## Y<sub>3</sub>Ni (space group #62)
DFT-r2SCAN results
magnetization M: 0.18 Bohr magnetons per atom

## TiBeP (space group #194)
DFT-r2SCAN results
magnetization M: 0.00 Bohr magnetons per atom

## Mg<sub>2</sub>SbCl (space group #122)
r²SCAN+rVV10 results
magnetization M: 0.00 Bohr magnetons per atom

## ScTa<sub>27</sub>As<sub>18</sub>S<sub>18</sub> (space group #8)
DFT-r2SCAN results
magnetization M: 0.00 Bohr magnetons per atom

## K<sub>12</sub>Cd<sub>6</sub>Te<sub>11</sub> (space group #8)
r²SCAN+rVV10 results
magnetization M: 0.00 Bohr magnetons per atom

## Sc6RuSn2 (space group P-62m)
DFT-r2SCAN results
magnetization M: 0.11 Bohr magnetons per atom

## FeHfN2 (space group P3m1)
DFT-r2SCAN results
magnetization M: 1.00 Bohr magnetons per atom

## MoMn<sub>7</sub>As<sub>2</sub> (space group #99)
DFT-r2SCAN results
magnetization M: 0.00 Bohr magnetons per atom

## luzonite-type In3GaAs4 (space group P-43m)
HSE06+D3 results
magnetization M: 0.00 Bohr magnetons per atom

## BiOF (space group #62)
r²SCAN+D4 results
magnetization M: 0.00 Bohr magnetons per atom

## CoAl<sub>3</sub> (space group #62)
DFT-r2SCAN results
magnetization M: 0.00 Bohr magnetons per atom

## Ti<sub>4</sub>VN<sub>5</sub> (space group #12)
DFT-r2SCAN results
magnetization M: 0.00 Bohr magnetons per atom